First-principles data

Rh2As in Fm-3m by PBEsol + Boltzmann transport (remark: the same calculation in r2SCAN missed its lab check) → ρ_ph(295 K) 4.33 uOhm cm, ρ_ph(373 K) 5.59 uOhm cm, ρ_ph(673 K) 10.4 uOhm cm
Pd2Be in I4/mmm by r2SCAN + Boltzmann transport with electron-phonon scattering (remark: this method missed its lab check) → phonon-limited electrical resistivity along a at 295 K 2.92 uOhm cm, c-axis phonon-limited resistivity at 295 K 4.77 uOhm cm, phonon-limited resistivity 3/Tr(σ) at 295 K 3.36 uOhm cm, electron mean free path λ at 295 K, from the ρλ product and the phonon-limited resistivity 26.8 nm
NbS in P-6m2 by r2SCAN + Boltzmann transport with electron-phonon scattering (remark: this method missed its lab check) → phonon-limited electrical resistivity along a at 295 K 23.3 uOhm cm, c-axis phonon-limited resistivity at 295 K 12.9 uOhm cm, phonon-limited resistivity 3/Tr(σ) at 295 K 18.4 uOhm cm, electron mean free path λ at 295 K, from the ρλ product and the phonon-limited resistivity 4.41 nm
γ-MoC in P-6m2 by RPBE + Boltzmann transport with electron-phonon scattering (remark: the same calculation in r2SCAN missed its lab check) → phonon-limited electrical resistivity along a at 295 K 8.03 uOhm cm, c-axis phonon-limited resistivity at 295 K 9.97 uOhm cm, phonon-limited resistivity 3/Tr(σ) at 295 K 8.59 uOhm cm, electron mean free path λ at 295 K, from the ρλ product and the phonon-limited resistivity 19.5 nm